PET-OMAD-S (machine-learned potential) predicts that ordered BaTe$_{0.25}$S$_{0.75}$ in Pm$\bar{3}$m has a S-wave velocity of the polycrystalline material of 2.172 km s⁻¹ and a Θ$_D$ (elastic) of 220.7 K.

DFT-PBEsol gives ordered Na$_{0.5}$Li$_{0.5}$Cl in P4/mmm a S-wave velocity of the polycrystalline material of 2.918 km s⁻¹ and a Θ$_D$ (elastic) of 358.7 K.

DFT-PBE gives titanium orthosilicate in Cmmm a S-wave velocity of the polycrystalline material of 5.902 km s⁻¹ and a Θ$_D$ (elastic) of 924.9 K.

DFT-PBEsol predicts that InAlN2 in P3m1 (-0.8% biaxial strain in the (0001) plane) has a S-wave velocity of the polycrystalline material of 3.712 km s⁻¹ and a Θ$_D$ (elastic) of 528.5 K.

PET-OMAD-S (machine-learned potential) gives Ca$_3$PbTe$_4$ in Pm$\bar{3}$m a S-wave velocity of the polycrystalline material of 2.060 km s⁻¹ and a Θ$_D$ (elastic) of 215.0 K.

PET-OMAD-S (machine-learned potential) gives K$_4$Li$_4$TeS$_3$ in I4mm a S-wave velocity of the polycrystalline material of 2.542 km s⁻¹ and a Θ$_D$ (elastic) of 294.5 K.

DFT-PBEsol predicts that PtCuAl$_2$ in P2/m has a S-wave velocity of the polycrystalline material of 2.562 km s⁻¹ and a Θ$_D$ (elastic) of 355.5 K.

DFT-PBEsol gives NaAgCl2 in P4/mmm a S-wave velocity of the polycrystalline material of 1.810 km s⁻¹ and a Θ$_D$ (elastic) of 220.5 K.

DFT-PBEsol gives Cs$_3$BrCl$_2$ in P$\bar{3}$m1 a S-wave velocity of the polycrystalline material of 1.515 km s⁻¹ and a Θ$_D$ (elastic) of 152.8 K.

PET-OMAD-S (machine-learned potential) gives NaLi3S2 in Pn-3m a S-wave velocity of the polycrystalline material of 2.998 km s⁻¹ and a Θ$_D$ (elastic) of 384.6 K.

PET-OMAD-S (machine-learned potential) gives In2SbP in P-4m2 a S-wave velocity of the polycrystalline material of 2.082 km s⁻¹ and a Θ$_D$ (elastic) of 223.7 K.

DFT-PBEsol gives Al2AsSb in P-4m2 (+1% biaxial strain in the (001) plane) a S-wave velocity of the polycrystalline material of 2.896 km s⁻¹ and a Θ$_D$ (elastic) of 322.9 K.

PET-OMAD-S (machine-learned potential) gives LaYNb$_2$O$_8$ in C2 a S-wave velocity of the polycrystalline material of 2.971 km s⁻¹ and a Θ$_D$ (elastic) of 422.0 K.

PET-OMAD-S (machine-learned potential) gives HfTi$_2$B$_6$ in R$\bar{3}$m a S-wave velocity of the polycrystalline material of 5.686 km s⁻¹ and a Θ$_D$ (elastic) of 894.8 K.

DFT-PBEsol gives zinc-blende magnesium selenide in F$\bar{4}$3m a S-wave velocity of the polycrystalline material of 2.137 km s⁻¹ and a Θ$_D$ (elastic) of 241.2 K.

Experimentally, unstrained ZnO (P63mc) has a transverse speed of sound of 2.945 km/s (300 K). Experimentally, unstrained ZnO (wurtzite, P63mc) has a Debye temperature of 416 K (extrapolated to 0 K). DFT-PBEsol gives zinc(II) oxide (-1.5% biaxial strain in the (0001) plane) a S-wave velocity of the polycrystalline material of 2.559 km s⁻¹ and a Θ$_D$ (elastic) of 380.2 K.

DFT-PBEsol gives ordered Ga$_{0.5}$Al$_{0.5}$N in R3m a S-wave velocity of the polycrystalline material of 4.859 km s⁻¹ and a Θ$_D$ (elastic) of 724.8 K.

DFT-PBEsol gives ordered HgTe$_{0.75}$Se$_{0.25}$ in P$\bar{4}$3m a S-wave velocity of the polycrystalline material of 1.312 km s⁻¹ and a Θ$_D$ (elastic) of 136.8 K.

DFT-PBEsol gives Ca4SO3 in Pm-3m a S-wave velocity of the polycrystalline material of 4.523 km s⁻¹ and a Θ$_D$ (elastic) of 589.3 K.

DFT-PBEsol gives ZnAlInSe$_4$ in I$\bar{4}$ a S-wave velocity of the polycrystalline material of 2.076 km s⁻¹ and a Θ$_D$ (elastic) of 235.4 K.

DFT-PBEsol predicts that Sc$_2$GaN$_3$ in Immm has a S-wave velocity of the polycrystalline material of 4.947 km s⁻¹ and a Θ$_D$ (elastic) of 743.6 K.

PET-OMAD-S (machine-learned potential) gives NaMg$_5$ in P$\bar{6}$2m a S-wave velocity of the polycrystalline material of 3.091 km s⁻¹ and a Θ$_D$ (elastic) of 356.1 K.

DFT-PBEsol predicts that AlB$_2$N$_3$ in I$\bar{4}$m2 (-1.6% biaxial strain in the (001) plane) has a S-wave velocity of the polycrystalline material of 7.963 km s⁻¹ and a Θ$_D$ (elastic) of 1364 K.

In the lab, Ru2Ge3 (room-temperature modification, Pbcn) shows a Debye temperature of 435 K (1.5 to 5 K, calorimetric, heat capacity). DFT-r2SCAN predicts that Ru$_2$Ge$_3$ in I4/mmm has a S-wave velocity of the polycrystalline material of 2.711 km s⁻¹ and a Θ$_D$ (elastic) of 370.3 K.